Simulation summary

Crystal; Case; Theory; Remark; Transition-state energy (relative to the separated reactants) [eV]; Activation barrier (from the adsorbed state) [eV]; Shift of the transition-state energy by the inhibitor (inhibited less uninhibited surface, each at its best site) [eV]
OH-terminated monoclinic HfO₂(-111) (2.3 terminal and 2.3 bridging OH nm⁻²); "reaction O-H* + Hf(NMe2)4 → O-Hf(NMe2)3* + HNMe2 (Hf(NMe2)4 = tetrakis(dimethylamido)hafnium) at a full inhibitor layer of aniline (bound by aniline + OH* → C6H6N* + H2O; 4.6 per nm²), less one molecule per cell,, 1.31 nm² cell"; ωB97M-V//r2SCAN+rVV10; "not checked against measurements; a higher saddle may lie on the way; from a constrained structure, not a true saddle"; 2.68; 3.55; 5.72